P substituting for N (site 2 of 3) in Ti6V2CN3 (Cm) (11.1% P) was studied in BEEF-vdW, where its density of states N(E) averaged over approximately EF ± 0.4 eV equals 0.690 states/eV per atom.

Cs₂PbF₂Cl₂(100) surface (I4/mmm) (t_film = 12.2 Å) was studied in N12-SX (remark: doubtful: it includes the strain energy of another functional's geometry), where its surface formation energy equals 0.19 J m-2.